Simulation summary

Within HISS, ScNaSnS4 (Imma, #74) is found to have a calculated band gap E_g of 2.0 eV.

Within LDA, cubic CsPbCl3 (Pm-3m) (+3% uniaxial strain along [110], other dimensions held) is found to have a calculated band gap E_g of 1.9 eV.

BaSrAu2S2Br2 (P4mm) was studied in TM, where its calculated band gap E_g equals 0.0 eV.

Within rev-vdW-DF2, Nb2Re2S7Te (Pm, #6) is found to have a calculated band gap E_g of 0.5 eV.